[DFT-r2SCAN] Zr3C2 [P6_3/mmc, hexagonal], at 8 GPa: average DOS within approximately ±0.2 eV of the Fermi level = 0.193 states/eV per atom
[LAK] WC-type MoP, (0001) biaxial strain, ε∥ = +2%, ε⊥ = 0: average DOS within approximately ±0.2 eV of the Fermi level = 0.408 states/eV per atom, mean carrier speed at the Fermi energy = 5.867 10⁵ m/s
[DFT (LDA)] Ti4Si3Ge [P2/m, monoclinic], at 5 GPa: average DOS within approximately ±0.2 eV of the Fermi level = 0.552 states/eV per atom
[DFT-PBE] Hf2AgCd [P4mm, tetragonal], under biaxial strain of +3% in the (001) plane (remark: doubtful): average DOS within approximately ±0.2 eV of the Fermi level = 0.297 states/eV per atom
[WC] TiSi [Cmmm, orthorhombic], uniaxially strained by -2.4% along [001]: average DOS within approximately ±0.2 eV of the Fermi level = 0.583 states/eV per atom, mean carrier speed at the Fermi energy = 4.528 10⁵ m/s
[DFT-PBE] PdNi3Sn4 [Pm, monoclinic]: average DOS within approximately ±0.2 eV of the Fermi level = 0.284 states/eV per atom
[DFT-PBE] Ta3Nb3Sb2 [Pmm2, orthorhombic] (remark: doubtful): average DOS within approximately ±0.2 eV of the Fermi level = 0.421 states/eV per atom
[WC] GaBPSb [Pmm2, orthorhombic]: average DOS within approximately ±0.2 eV of the Fermi level = 0.306 states/eV per atom, mean carrier speed at the Fermi energy = 8.019 10⁵ m/s
[DFT-PBE] ZrV3C4 [R-3m, rhombohedral]: average DOS within approximately ±0.2 eV of the Fermi level = 0.504 states/eV per atom
[optB88-vdW] NaCl-type ScP: average DOS within approximately ±0.2 eV of the Fermi level = 0.124 states/eV per atom, Hill-averaged shear modulus GH = 67.19 GPa, Young's modulus (Voigt–Reuss–Hill average) = 165.8 GPa, elastic stiffness constant C11 = 235.2 GPa, elastic stiffness constant C12 = 38.33 GPa, elastic stiffness constant C44 = 51.81 GPa
[DFT-PBEsol] Ni4SiGe [P-6m2, hexagonal], keeping the Ir4SiGe lattice: average DOS within approximately ±0.2 eV of the Fermi level = 0.769 states/eV per atom
[rev-vdW-DF2] TaMoSe4 [P-6m2, hexagonal], under biaxial strain of +2.4% in the (0001) plane: average DOS within approximately ±0.2 eV of the Fermi level = 0.450 states/eV per atom, elastic strain energy = 14.78 meV per atom, average in-plane stress (tensile positive) = 4.571 GPa